With LDA (VWN), we obtain for hexagonal Nb5Ta (P-62m, No. 189) (keeping the Hf5Ta lattice) a density of states within about 0.2 eV of the Fermi level of 1.840 states/eV per atom. Calculations on rhombohedral Ti2CoAl2 (R3m, No. 160) with DFT-r2SCAN yield a density of states within about 0.2 eV of the Fermi level of 0.756 states/eV per atom, a spin polarisation near the Fermi level of -6.08 % and a largest spin moment on one atom of 1.068 μB.